Calculated properties

CCSD(T)//ωB97X-D3(BJ) run on F-atom loss on electron ionization of gaseous CHF2CH2 (products: C2H3F⁺ + F + 2 e⁻), parent molecule: 2,2-difluoroethyl radical (remark: not checked against measurements) finished: thermodynamic energy threshold E_thr at 0 K = 12.53 eV